First-principles data

Al on Si's site next to Ga on Si's site in diamond cubic Si in Fd-3m (net spin 1 μB at charge -1 and 0 μB at charge -2) was studied in HSE06 + one-dimensional multiphonon theory (remark: the pair isn't bound at some charges; such values missed their lab check badly, and real capture can be far faster), where its direct multiphonon capture cross-section at 300 K (electron capture at charge -1) equals 8.3e-18 cm², its direct multiphonon capture cross-section at 150 K (electron capture at charge -1) equals 4.2e-18 cm², its direct multiphonon capture cross-section at 450 K (electron capture at charge -1) equals 1e-17 cm², its direct multiphonon capture coefficient at 300 K (electron capture at charge -1) equals 1.7e-10 cm³/s and its activation energy of the capture cross-section near 300 K (electron capture at charge -1) equals 0.02 eV.
Sc on Ga's site next to interstitial N in wurtzite GaN in P63mc (charge 0, C1 but nearly Cs symmetry, local vibrational mode: the 2nd highest of 3, an asymmetric Ga-N-Sc stretch) was studied in HSE06 at r²SCAN's lattice, where its harmonic wavenumber equals 801 cm-1.
Within ωB97M-V/SMD//B3LYP-D4, the second transition state in the aqueous cleavage of the Si-O bond of Si(OH)3-OAs(OH)2 (a cluster model of arsenic-doped oxide) by F⁻ with NH4⁺ (3 further explicit waters, etchant at 1 mol/L, its parts already together, associative path; at this point: Si-O breaks) is found to have a Si-O Wiberg bond order (bond to the leaving group) of 0.25, an intrinsic atomic orbital charge on the central Si of 1.91 e and an intrinsic atomic orbital charge on the leaving O of -0.94 e.
Within r²SCAN, a Ga atom (bonded to 4 O; 3.87 Å from the defect) at interstitial H (charge -1; as H on metal; nearest metals Zn at 1.7 Å, Ga at 1.7 Å, Zn at 2.5 Å, Zn at 2.9 Å and Zn at 3.1 Å) in amorphous indium gallium zinc oxide with an atomic ratio of In:Ga:Zn = 1:3:6 (remark: not checked against measurements; a learned potential made the glass; usually not the lowest form at this charge; without the cell's charged background, about 0.2 eV higher per unit of positive charge; with the core hole its sign may differ) is found to have an initial-state Ga 1s binding-energy shift (relative to its element's mean in the defect-free film) of 0.09 eV and an initial-state Ga 1s binding-energy shift (relative to the same atom without the defect) of 0.07 eV.
Be on Si's site next to Mg on Si's site in 4H-SiC in P63mc (4H polytype, charge 0, spin 1, on the hexagonal site of Si and the hexagonal site of Si, about C1 symmetry, nucleus: Si with 4 C at 1.84 to 1.90 Å, 1.87 Å from the atom with the most spin) was studied in r²SCAN on HSE06 geometries (remark: may be spin-contaminated; the isotropic part lacks core polarization), where its isotropic ²⁹Si hyperfine coupling a equals 15.3 MHz and its axial ²⁹Si hyperfine coupling b (A∥ = a + 2b) equals -1.39 MHz.
Within r²SCAN on r²SCAN+rVV10 geometries, a free-standing (001) slab of antipolar orthorhombic (Pbca) HfO2 with 6 cation layers (indexed on a 10.0 × 5.2 × 5.0 Å cell, bare, doped with 2 Gd for Hf and 1 O vacancy per 52 Å² cell, dopants in the second cation layer) (remark: the same calculation in r2SCAN+rVV10 missed its lab check; includes a move of the O vacancy to the surface; includes a rearrangement of a face with the dopants in the middle) is found to have a segregation energy from the film's middle (negative if favorable) of -0.373 eV per Gd.
Within r²SCAN molecular dynamics, the recoil ejection of O from the surface of rearranged form of fluorinated wurtzite ZnO(10-10), with F (kick along the outward normal to the O atom, which has 4 O-Zn bonds to the surface and lies 1.75 Å below the highest atom, 1.34 nm² cell at 0 K, one trajectory after a recoil of 7.915 eV) is found to have a rise of the O (at 5.63 fs) of 0.54 Å, a rise of the O (at 11.93 fs) of 1.07 Å, a rise of the O (at 18.26 fs) of 1.51 Å, a rise of the O (at 27.92 fs) of 2.04 Å, a rise of the O (at 40.06 fs) of 2.56 Å and a rise of the O (at 55.95 fs) of 3.08 Å.
Within DD-RSH-CAM, boron at an interstitial site in MgZn7Se8 in F-43m, No. 216 (an ordered alloy) (remark: the guest may have taken a host atom's site) is found to have a distance from the B atom to its nearest neighbour, Se (charge +3) of 2.08 Å.
Aluminum-site iron in aluminum nitride (charge +1, spin 2, about C3v symmetry, nucleus: Al with 4 N at 1.87 to 1.90 Å, 3.14 Å from the atom with the most spin, mean of 6 alike) was studied in PBEsol on HSE06 geometries (remark: the sign means little, as η is near 1), where its quadrupole coupling eQVzz/h of ²⁷Al equals -2.56 MHz.
An isolated [2-1-10] nanowire with a diameter of 0.47 nm, made of titanium in P63/mmc, No. 194 (3 atoms per repeat) was studied in RPBE on rescaled r²SCAN geometries, where its density of states at the Fermi level equals 1.11 states/(eV atom).
A surface Hf atom (bonded to 6 O, and to I of the adsorbate; 1.3 Å below the adsorbate-free surface's top heavy atom; one of 4 alike) beside reacted SiI4 (split into I3Si (on Hf and O) and I (on Hf)) on clean monoclinic HfO2(-111) surface (coverage 0.76 per nm²) was studied in HSE06 ΔSCF on r²SCAN+rVV10 geometries (remark: its lab check passed, but had no case like this; other products may be lower; less sure for a transition metal in a compound), where its core-level Hf 4f7/2 binding-energy shift (relative to the substrate's own line) equals -0.06 eV.
Within TASK on r²SCAN geometries, InSb (F-43m) at a substitutional Sn doping level of 9.0×10²⁰ cm⁻³ (In-site dopant fraction x = 6.25%) (periodic array of neutral dopants, at the undoped r2SCAN+rVV10 lattice, no spin-orbit coupling) (remark: the same calculation in HSE06 missed its lab check) is found to have a calculated change in the band gap (undoped host with as many electrons in jellium) of -0.018 eV.
Within PW6B95-D3(BJ)//ωB97X-D3(BJ), the ligand exchange Ti(CH3CH(CH3)O)4 + SiH2Cl2 → Ti(CH3CH(CH3)O)3Cl + SiH2ClOCH(CH3)2 in the gas phase (remark: not checked against measurements) is found to have an activation enthalpy at 298 K (from separated reactants, singlet path) of -5.0 kJ/mol.
An added N atom (bonded to 2 H at 1.01 Å and 1 C at 1.43 Å; 0.6 Å into the amorphous SiO2 from the interface at the Si face (0001) of 4H-SiC) at a regular C-C bond with added NH (charge 0; 0.1 Å into the 4H-SiC from the interface at the Si face (0001) of 4H-SiC) in a stack of SiO2 on the polar faces of 4H-SiC (model 4) was studied in HSE (remark: one small model of the interface; a bond of the stack has broken; the named bond stays whole, and another breaks), where its intrinsic-atomic-orbital (IAO) charge of N (ground state) equals -0.62 e.
Within ωB97M-V/SMD//B3LYP-D4, acid hydrolysis of the In–As bond in the InAs cluster model In(OH)2(H2O)-AsH2 by aqueous H3O⁺ (1 further explicit water, etchant at 1 mol/L, hydrolysis) (remark: this method missed its lab check; includes the metal's uptake of water; the metal may hold too few waters; with so few waters the separated reactants lie too high, so the etchant seems too reactive) is found to have an electronic energy of the reactant complex relative to the separated reactants of -106.0 kJ/mol, an electronic energy of the first transition state relative to the separated reactants (3 H transfers) of -0.2 kJ/mol, an electronic energy of the intermediate relative to the separated reactants (with the bond whole and no new group other than water on the metal) of -63.0 kJ/mol, an electronic energy of the second transition state relative to the separated reactants (In-As breaks) of -41.3 kJ/mol and an electronic energy of the product complex relative to the separated reactants of -44.2 kJ/mol.
Within rev-vdW-DF2, the reaction RhCl(PF3)2* → Rh(PF3)2* + Cl* on Rh(111) precovered with 23.5 B per nm² (1.57 nm² cell) (remark: this method missed its lab check on clean surfaces' barriers; the surface itself rearranges; a bond is so stretched that an adsorbate may be little more than its pieces; the layer rearranges into a higher form than its reference, and a lower one may exist; it may split as it lands; the layer has a lower arrangement that the search missed; the search may have missed a lower arrangement of the layer; no saddle, and the path may rise further) is found to have an energy of the proposed path's top above the adsorbed reactant of 0.15 eV.
Within PBEsol ΔSCF on r²SCAN+rVV10 geometries, a C atom (in C12H9Co2O6; bonded to 3 H and C; one of 3 alike) of reacted dicobalt hexacarbonyl tert-butylacetylene (split into C12H9Co2O6 (on Pt) and H (on Pt)) on bare Pt(111) slab (coverage 0.94 per nm²) (remark: not checked against measurements; other products may be lower; a charge-transfer final state, so the main line may lie higher) is found to have a core-level C 1s binding-energy shift (relative to C bonded to 3 H and C in gaseous CCTBA, after adding the adsorbate-free surface's work function) of -0.97 eV.
A silicon-on-nitrogen antisite paired with silicon-site magnesium in beta-silicon nitride (charge -1, C1 symmetry, local vibrational mode: the highest of 6, mostly of atoms other than the defect's Mg) was studied in HSE06 at r²SCAN's lattice (remark: the structure may be metastable in r2SCAN), where its harmonic wavenumber equals 1269 cm-1.
An O atom (bonded to 2 In and 2 Ga; 2.78 Å from the defect) at interstitial H (charge +1; as a hydroxyl; nearest metals In at 2.5 Å, Ga at 2.6 Å, In at 2.6 Å, Ga at 2.8 Å and In at 2.8 Å) in amorphous indium-gallium oxide (2:1 In:Ga) was studied in HSE06 on r²SCAN geometries (remark: such values missed their lab check; a learned potential made the glass), where its quadrupole coupling C_Q of ¹⁷O equals 3.32 MHz.
Si_Ni in FM Ni(100) (site depth 3.4 Å) was studied in rev-vdW-DF2, where its height of Si above the clean surface's top atoms equals -3.46 Å, its displacement of Si from the lattice site equals 0.01 Å, its distance from Si to the nearest Ni equals 2.45 Å, its Bader charge of Si equals 0.47 e, its change in the slab's magnetic moment equals -2.8 μB and its largest displacement of a host atom equals 0.02 Å.
N_O in amorphous In-Ga-Zn-O (In:Ga:Zn = 5:1:6) (at an O site originally bonded to Ga at 1.82 Å, Zn at 1.85 Å, In at 2.06 Å) was studied in DD-PBE0 (remark: a learned potential made the glass; not checked against measurements, and a related check on crystals missed; a single hole may be bound too weakly; one site in one model), where its effective correlation energy U equals -0.22 eV.
Within r²SCAN+rVV10, the etch step (*Ge)2(*SiF)GeF → the surface without it + GeF2(g) (GeF2 leaving, with its neighbour's F; once the site has reacted with 1 F2) on bare Si0.5Ge0.5(100), with buckled dimers (p(2×2)) (1.22 nm² cell) (remark: its k-points omit Γ, so the gap may be too wide; one random arrangement of the alloy) is found to have a highest occupied level of the slab (before the step, relative to vacuum) of -5.73 eV and a lowest unoccupied level of the slab (before the step, relative to vacuum) of -5.07 eV.
monoclinic (P21/c) ZrO2 with Ge on 3.12% of the cation sites and Sn on 3.12% of the cation sites (stress-free, one quasi-random Zr30GeSnO64 cell) was studied in r²SCAN+rVV10, where its effective coordination number of O equals 3.3 and its mean bond length of O equals 2.129 Å.
Within CCSD(T)//ωB97X-D3(BJ), gaseous WF5(NH2) (name: amidopentafluorotungsten) (remark: not checked against measurements) is found to have a vertical ionization energy of 11.65 eV, an adiabatic ionization energy of 10.35 eV, a vertical electron affinity of 2.19 eV, an adiabatic electron affinity of 2.71 eV and an anion vertical detachment energy of 3.19 eV.
Within transition-state theory with Eckart tunneling on PBE0-D3(BJ)//ωB97X-D3(BJ), the gas-phase ligand exchange WH2Cp2 + Al(N(CH3)2)3 → WH(N(CH3)2)Cp2 + AlH(N(CH3)2)2 (remark: not checked against measurements) is found to have a log10 of the rate constant in cm³ molecule⁻¹ s⁻¹ (100 °C, high-pressure limit) of -31.4, a log10 of the rate constant in cm³ molecule⁻¹ s⁻¹ (200 °C, high-pressure limit) of -28.3, a log10 of the rate constant in cm³ molecule⁻¹ s⁻¹ (300 °C, high-pressure limit) of -26.3 and a log10 of the rate constant in cm³ molecule⁻¹ s⁻¹ (400 °C, high-pressure limit) of -24.8.
a normal As–As bond plus 2 extra H atoms near the interface of Al2O3 with As-terminated GaAs(001) (1.0 Å into the GaAs from interface 1, the upper As-terminated (001) face of GaAs against Al2O3) was studied in r²SCAN (remark: one site in one model; this method missed its lab check), where its As-H bond length (charge state 0) equals 1.510 Å, its harmonic As-H stretch wavenumber (charge state 0) equals 2164 cm-1, its anharmonic As-H stretch wavenumber (charge state 0) equals 2063 cm-1, its harmonic As-D stretch wavenumber (charge state 0) equals 1541 cm-1 and its anharmonic As-D stretch wavenumber (charge state 0) equals 1490 cm-1.
Within HSE, Mo on Al's site near the interface of amorphous Al2O3 on amorphous InGa3Zn2O8 (0.0 Å into the amorphous InGa3Zn2O8 from interface 1, at a site bonded to 5 O) (remark: one site in one model; this method missed its lab check) is found to have an isotropic Mo-95 hyperfine coupling of the atom with the most spin (charge state +1) of 71.0 MHz.
Within ωB97M-V//r²SCAN+rVV10, the ligand transfer F* + AlF(CH3)2 → CH3* + AlF2(CH3), which hands CH3 to a top Si atom (originally bonded to 3 O and 1 F) on α-cristobalite SiO2(101) with 4.9 × 10¹⁴ F atoms per cm² (1.63 nm² cell) (remark: r2SCAN+rVV10 missed its lab check on barriers; a higher saddle may lie on the way) is found to have an activation barrier (from the adsorbed state) of 0.89 eV, a transition-state energy (relative to the separated reactants) of 0.30 eV, a reverse barrier (from an intermediate) of 1.63 eV and an overall barrier (largest rise from any state to a later one, desorption included) of 0.89 eV.
Within r²SCAN, a Ga atom (with a share of the trapped electrons; neighbours O at 1.87, 1.89 and 1.92 Å; nearest metal Zn at 2.35 Å; 3.46 Å from the defect) at interstitial H (charge -1; as a hydroxyl; nearest metals Zn at 2.6 Å, In at 2.7 Å, Ga at 3.4 Å, Ga at 3.5 Å and Zn at 3.6 Å) in InGaZnO4 (amorphous, low density, 5.24 g/cm³) (remark: a learned potential made the glass; metals trap two of the electrons, and in HSE06 such forms are almost never as stable as charge +1; includes a lasting rearrangement of the glass) is found to have a gain of s electrons in the atom's sphere (relative to the same atom without the defect) of 0.10.
Within r²SCAN+rVV10, a free-standing (001) film of 6 cation layers cut from polar orthorhombic (Pca21) HfO2 (polar axis c, 1×2 cell, with 2 × (OH⁻ added on the positive face and H⁺ added on the negative face), doped with 1 Be for Hf and 1 O vacancy per 52 Å² cell, dopants in the middle layers) (remark: not checked against measurements; includes a rearrangement of a face; sensitive to the arrangement of H; its sign can depend on which middle layer the dopants took) is found to have a change on doping in the vacuum-level step (polarization's positive face minus polarization's negative face) of -1.70 eV.
Within r²SCAN + T-matrix and Boltzmann transport, interstitial Mg in C in Fd-3m (charge -2, no free-carrier scattering, 1e20 defects/cm³, 300 K, relaxation-time approximation) (remark: this method missed its lab check on dopants that give free carriers) is found to have a phonon frequency (below which 50% of the heat is carried) of 3.7 THz and a phonon mean free path (below which 50% of the heat is carried) of 2500 nm.
Within G0W0@ωB97X-D3(BJ)//ωB97X-D3(BJ), gaseous AsFCl2 (name: dichlorofluoroarsine) is found to have a binding energy of occupied level 7 (counted from the highest, with levels of like energy grouped) of 16.0 eV and a binding energy of occupied level 8 (counted from the highest, with levels of like energy grouped) of 16.3 eV.